r2SCAN on r2SCAN+rVV10 geometries gives reacted ClF3 (split into Cl (on Si) and 3 × F (on Si)) on (OH + H)/Si(100)-(2×1) (one pair per dimer, all OH on one side of the row) (surface coverage 0.85 nm⁻²) (remark: other products may be lower) a shift of the vacuum level by the adsorbate (relative to the adsorbate-free surface) of 0.56 eV. PBE0-D3(BJ)//ωB97X-D3(BJ) predicts that the homogeneous gas reaction SiH(CH3)3 + H → SiH(CH2)(CH3)2 + H2 (abstraction by H) has a reaction enthalpy at 298 K of -4.1 kJ/mol. r2SCAN on r2SCAN+rVV10 geometries predicts that a Si atom (in H3NSi3; bonded to H and N, and to 3 Ir of the surface) of reacted trisilylamine (split into H3NSi3 (on Ir) and 6 × H (on Ir)) on clean (111) surface of iridium (surface coverage 0.98 nm⁻²) (remark: other products may be lower) has a Bader charge of Si (ground state) of 2.30 e, a Bader charge of Si (with the core hole, counting its charge) of 1.15 e and an adsorbate's gain of Bader electrons with the core hole (which overstates the charge transfer) of 1.76. HSE06 (relaxed in HSE06) gives interstitial H in amorphous In-Ga oxide (In:Ga = 1:5) (mean over sites, Fermi level at the conduction band minimum, against ½H2) (remark: a learned potential made the glass; not checked against measurements) a formation energy (charge +1) of -0.14 eV and a formation energy (charge -1, counting only the hydride at -1) of 0.79 eV. HISS predicts that an O vacancy with added 2 H near the interface of SiO2 on the polar faces of 4H-SiC (0.9 Å from interface 1 on the amorphous SiO2 side, Si-face (0001) 4H-SiC/SiO2 interface) (remark: one site in one model; one charge is only metastable; the passivant doesn't stay bonded at the defect; the same calculation in HSE06 missed its lab check) has a transition level above valence band of 4H-SiC (+4/+2) of -0.20 eV and a transition level above valence band of 4H-SiC (+3/+2) of -1.03 eV. r2SCAN+rVV10//rev-vdW-DF2 gives the reaction HMe-amd* → Me-amd* + H* on Cu(111) (HMe-amd: N,N'-dimethylacetamidine, Me-amd: N,N'-dimethylacetamidinate) (remark: the same calculation in rev-vdW-DF2 missed its lab check) an activation barrier from the adsorbed reactant of 0.73 eV and an energy of the transition state relative to the gas-phase reactant of -0.52 eV. RPBE gives a V_Si center in ScSi (scandium monosilicide) [#63] (remark: the same calculation in r2SCAN missed its lab check on diffusion in compounds) an effective formation energy (stoichiometric crystal at 300 °C) of 1.94 eV. B3LYP-D4/C-PCM predicts that the fifth transition state in the aqueous cleavage of the Si-O bond of SiF3-OSiH3 (a cluster model of SiO2) by water (helped by NH3) (3 further explicit waters, etchant at 1 mol/L, associative path; at this point: Si-O breaks) has a Si-O distance (bond to the leaving group) of 2.516 Å and a magnitude of the imaginary frequency of 51 cm-1.